Simulation summary

Mn₃NP in Cmcm, #63, antiferromagnetic order between adjacent (100) planes; DFT (PBEsol); DOS near E_F (about ±0.4 eV) 0.817 states/eV per atom; maximum local spin moment 1.850 μB; total energy relative to the ferromagnetically initialized calculation 36.53 meV per Mn atom
TaGe in F4̄3m, #216; MACE-MPA-0 (machine-learned potential); formation energy 1.03 eV atom⁻¹
RbSbF4 in C2; DFT (r2SCAN); VRH shear modulus G 8.29 GPa; E_VRH 21.88 GPa; polycrystalline P-wave velocity 2.771 km/s; polycrystalline transverse sound velocity 1.428 km/s; Debye temperature derived from elastic moduli 177.5 K
Cs₂Au₂HfSe₄ in C222, #21; DFT (PBEsol); bulk modulus K 29 GPa